Computed values

Co$_{2}$ScP$_{2}$ (space group P4/nmm, no. 129) | r2SCAN meta-GGA | saturation magnetisation μ_0M_s 0.093 T | P(E$_{F}$) 1 %
TcKCsF$_{6}$ (space group P-31c, no. 163) | r2SCAN meta-GGA | saturation magnetisation μ_0M_s 0.17 T
Np$_{2}$MnK$_{3}$Te$_{6}$ (space group C2/m, no. 12) | r2SCAN+rVV10 | saturation magnetisation μ_0M_s 0.34 T | P(E$_{F}$) 100 %
ZnLa$_{5}$Ge$_{2}$ (space group I4/mcm, no. 140) | r2SCAN meta-GGA | saturation magnetisation μ_0M_s 0.035 T | P(E$_{F}$) -1 %
Ni$_{2}$FeV (space group P4/mmm, no. 123) | r2SCAN meta-GGA | saturation magnetisation μ_0M_s 0.22 T | P(E$_{F}$) -92 %
PtNi (space group C2/m, no. 12) | r2SCAN meta-GGA | saturation magnetisation μ_0M_s 0.56 T | P(E$_{F}$) -69 %; vs experiment: PtNi (disordered, Fm-3m): saturation moment per atom 0.25 μB (disordered, vibrating sample magnetometer)
Co$_{4}$TaTi$_{3}$ (space group R-3m, no. 166) | r2SCAN meta-GGA | saturation magnetisation μ_0M_s 0.49 T | P(E$_{F}$) 74 %
ReCl$_{2}$F$_{6}$ (space group Pc, no. 7) | r2SCAN+rVV10 | saturation magnetisation μ_0M_s 0.073 T